Calculated properties

r2SCAN meta-GGA run on CdLi2O4Si (space group Pmn21) finished: formation energy = -2.4 eV per atom
r2SCAN meta-GGA run on Au7LaZn5 (space group Imm2) finished: formation energy = -0.4 eV per atom
HSE06 hybrid DFT run on Ca5Ge9O24Tl (space group Cm) finished: formation energy = -2.1 eV per atom
r2SCAN meta-GGA run on B2 CuSc finished: formation energy = -0.3 eV per atom
r2SCAN meta-GGA run on Co6Hf4Sc3 (space group P4/m) finished: formation energy = -0.3 eV per atom
r²SCAN+rVV10 run on Bi2O8ScY (space group C2/c) finished: formation energy = -2.2 eV per atom
r2SCAN meta-GGA run on Ba3KS3Si (space group I-43m) finished: formation energy = -1.8 eV per atom
r2SCAN meta-GGA run on SrCa(O2)2 (space group P2/c) finished: formation energy = -2.1 eV per atom
r2SCAN meta-GGA run on NbPd2Pt (space group I-4m2) finished: formation energy = -0.6 eV per atom
r²SCAN+rVV10 run on N4O12Ti (space group P21/c) finished: formation energy = -0.8 eV per atom
r2SCAN meta-GGA run on HoNi5Si3 (space group Pnma) finished: formation energy = -0.7 eV per atom
r²SCAN+rVV10 run on Bi2Se6Sr3 (space group R-3m) finished: formation energy = -1.5 eV per atom